Calculated properties

fergusonite TaLuO$_4$ [C2/c]; DFT-PBEsol (remark: doubtful); lattice constant b: 10.78 Å; mean distance from the Lu site to its 8 nearest neighbours: 2.309 Å
orthorhombic Ta$_3$LiO$_8$ [Pmmn]; HSEsol; calculated smallest direct gap: 4.513 eV
fcc Ti; GFN1-xTB (tight binding); bulk modulus: 155 GPa; vs observed: Ti (P63/mmc): bulk modulus = 105.1 GPa (isothermal)
PaIr3 [Pm-3m], -2.4% biaxial strain in the (001) plane; DFT (r2SCAN); lowest optical phonon at the zone centre (negative if imaginary): 125.8 cm⁻¹
ZrTe$_2$, 2D form; DFT (r2SCAN) (remark: without LO-TO splitting); top optical phonon: 217 cm-1
hexagonal AlLa$_2$As$_3$ [P-6m2]; DFT-PBEsol; lattice constant a: 4.080 Å; lattice constant c: 10.57 Å; density: 5.771 g/cm³; mean distance to the nearest neighbour: 2.903 Å; shortest distance from La to its first shell of neighbours: 3.009 Å; longest distance from La to its first shell of neighbours: 3.361 Å
trigonal ScBiO$_3$ [P3m1]; DFT-PBEsol (remark: doubtful); lattice constant c: 5.967 Å
orthorhombic ZrSi$_2$O$_6$ [C222]; DFT-PBEsol; longest distance from Zr to its first shell of neighbours: 1.948 Å
V$_2$NiO$_6$, 2D form; PBEsol+U; mean electron mass: 1.10 m_e
SbOBr, 2D form; DFT-PBE; ionization energy: 6.36 eV
rhombohedral AgCo [R-3m], +1.5% [0001] uniaxial strain; EAM (force field); energy relative to the unstrained cell: 1.960 meV/atom; uniaxial stress, positive in tension: 2.930 GPa
Cu2O [Pn-3m], +2.4% biaxial strain in the (001) plane, other dimensions held; DFT-PBEsol; lowest optical phonon at the zone centre (negative if imaginary): 69.65 cm⁻¹
ordered HfS$_{0.5}$Se$_{0.5}$Te [P3m1], P3m1 site ordering, fraction of unlike pairs = 20%; PW91; density of states within about 0.4 eV of the Fermi level: 0.217 states/eV per atom
monoclinic Li$_4$LaCaGe$_4$ [C2/m]; PET-OMAD-S (machine-learned potential) (remark: without LO-TO splitting); top optical phonon: 360 cm-1
orthorhombic NiTi$_3$Si$_4$ [Pmm2], at 16 GPa; AM05; density of states within about 0.2 eV of the Fermi level: 0.628 states/eV per atom
rock-salt TiN [Fm-3m], +5.4% shear strain between [110] and [001]; PET-OMAD-S (machine-learned potential) (remark: without LO-TO splitting); top optical phonon: 539 cm-1
tetragonal BaTiO3 [P4mm], +2.4% biaxial strain in the (100) plane, other dimensions held; DFT-PBEsol; energy relative to the unstrained cell: 12.80 meV/atom; mean in-plane stress, positive in tension: 6.226 GPa
TaWCo6 [P4/mmm], -2.4% uniaxial strain along [110]; DFT-PBE (remark: doubtful); net moment: 0.12 μB/atom
trigonal PbSi$_2$ [P3m1]; DFT-PBEsol; density of states within about 0.2 eV of the Fermi level: 0.106 states/eV per atom
GaSbSe$_3$, 2D form; DFT-PBEsol; energy of formation: -0.30 eV/atom
cubic HfSrSe$_3$ [Pm-3m]; MACE-MPA-0 (machine-learned potential); longitudinal speed of sound in a polycrystal: 4.078 km/s; transverse speed of sound in a polycrystal: 2.112 km/s; elastic Debye temperature: 231.7 K
monoclinic Ni$_2$Pd$_2$GeSi$_3$ [Pm], (001) biaxial strain, ε = +2%; AM05; density of states within about 0.2 eV of the Fermi level: 0.289 states/eV per atom; energy relative to the unstrained cell: 6.781 meV/atom; mean in-plane stress, positive in tension: 4.044 GPa
cubic NiFe$_7$ [Im-3m], -3% [110] uniaxial strain; EAM (force field); volume: 11.6 Å³/atom
tetragonal Ru$_2$Sr$_3$O$_7$; DFT-PBEsol; energy of formation: -2.08 eV/atom
rhombohedral NiCo$_3$Mn [R3m], at 2 GPa; DFT-PBEsol; lattice constant a: 2.429 Å; lattice constant c: 29.90 Å; density: 9.467 g/cm³; mean distance to the nearest neighbour: 2.404 Å; shortest distance from Co to its first shell of neighbours: 2.387 Å; longest distance from Co to its first shell of neighbours: 2.470 Å
tetragonal SnCuAg$_2$ [I-4m2]; MACE-MPA-0 (machine-learned potential); energy of formation: 0.05 eV/atom
rhombohedral AlZr$_2$Ti [R-3m], -1.6% [11-20] uniaxial strain; DFT-PBE; volume: 19.9 Å³/atom
ZrS2, sheet, on the lattice of TiS2; hybrid DFT (HSE06); calculated band gap: 0.79 eV
CuPt-ordered GaInSb$_2$, (0001) biaxial strain, ε = -0.75%; DFT (r2SCAN) (remark: without LO-TO splitting); top optical phonon: 209 cm-1
trigonal ScGe$_2$SbS$_5$ [P3m1]; SCAN; calculated smallest direct gap: 0.925 eV
anatase TiO$_2$ [I4$_1$/amd], [110] axis strained by +1%, remaining dimensions unchanged; GFN1-xTB (tight binding); energy relative to the unstrained cell: 0.832 meV/atom; uniaxial stress, positive in tension: 2.571 GPa
trigonal AlGa$_2$As$_3$ [P3m1], +2% [11-20] uniaxial strain; MACE-MPA-0 (machine-learned potential); volume: 23.8 Å³/atom